DFT results

We ran PBE on the Sc-Zr-Pt compound ScZrPt (Fddd, #70) and found that its net magnetization is 0.00 μB per atom. When thallium cadmium telluride (Tl$_2$CdTe$_2$) (Ibam, #72) is calculated with r2SCAN+rVV10, the ρ is 7.36 g/cm3 and the cohesive energy (E$_{coh}$) is 2.57 eV per atom. When Mn$_2$Na$_2$SbAs (P4mm, #99) is calculated with r2SCAN, the E$_{form}$ is -0.59 eV per atom. We ran PBE on Mg4Mo3O13 (I-42m) and found that its net magnetization is 0.00 μB per atom. We ran r2SCAN+rVV10 on Cs2SnI3Br3 (R3m) and found that its ρ is 4.67 g/cm3, its ΔE vs. competing phases is 13 meV per atom and its cohesive energy (E$_{coh}$) is 2.79 eV per atom. When cesium bismuth copper iodide (Cs$_2$BiCuI$_6$) (R3m, #160) is calculated with r2SCAN, the mean atomic volume is 45.9 Å^3/atom. We ran r2SCAN+rVV10 on Pb29O50 (C2/m) and found that its mean atomic volume is 16.5 Å^3/atom. When double perovskite LuBa$_2$SbO$_6$ is calculated with r2SCAN, the decomposition energy per O$_2$ released is 6.69 eV per molecule and the first-stage gravimetric O$_2$ release capacity is 8.0 %.